Computed values

When La4 Pt3 Zn1 in Pmm2 is calculated with SOGGA, the near-Fermi-level density of states (DOS, window half-width ≈ 0.4 eV) is 0.815 states/eV per atom.
When an iron dopant on a selenium site (site 1 of 2) in ε-InSe in P-6m2 (25% Fe doping) is calculated with LDA (remark: doubtful: the moment doesn't fit the electron count, so bands are partly filled on this k-mesh), the net spin magnetisation per cell is 2.51 μ_B and the largest local spin magnetic moment μ_spin is 2.484 μ_B.